Simulation summary

MoRe (Pm-3m) by anisotropic Eliashberg theory in r²SCAN => superconducting transition temperature from anisotropic Eliashberg theory with the r2SCAN functional 18.3 K [observed: MoRe (phase not stated): superconducting temperature 7.8 K]
PbRh2O4 (Pmmn) by r²SCAN => formation energy from the elements -0.97 eV per atom